formula & space group & system & functional & remark & result \\
\hline
BiSbS3 & - & sheet & PBE & doubtful & electron affinity χ 5.17 eV \\
Pb5S2Se3 & C2/m & - & HSE06 & - & calculated smallest valence-to-conduction band gap at the same k-point 0.873 eV \\
Ca3CdO4 & P4/mmm & - & SevenNet-l3i5 (machine-learned potential) & without LO-TO splitting & top zone-centre optical mode 465 cm⁻¹ \\
LaLuAl2O6 & R32 & - & PBE & - & calculated smallest valence-to-conduction band gap at the same k-point 4.961 eV \\